{"compound": "YLaO3", "space_group": "P3m1, #156", "method": "DFT-r2SCAN", "theoretical smallest direct gap [eV]": 4.898}
{"compound": "MoWO6", "space_group": "P4cc, #103", "system": "niobium replacing molybdenum, 1 of 4 replaced", "method": "DFT-PBE", "substitution energy [eV]": -0.74}
{"compound": "Mg2ZnO3", "space_group": "Immm", "system": "(010) surface, 8.5 Å film", "method": "HSE06@PBE", "ionization potential [eV]": 6.38}
{"compound": "MgHg2", "space_group": "I4/mmm", "system": "(110) surface, 13.8 Å film", "method": "DFT-PBE", "surface energy [J/m2]": 0.27}